DFT results

With HSE06, we obtain for an O vacancy holding one H in amorphous InGaZnO4 (mean over 3 sites with 1 In + 2 Ga + 1 Zn around the site) (remark: a learned potential made the glass; not checked against measurements; in r2SCAN it would probably ionise first at some sites) an easiest single-hop barrier for conversion of metal-bound hydrogen to hydroxyl, charge state +1 of 1.46 eV.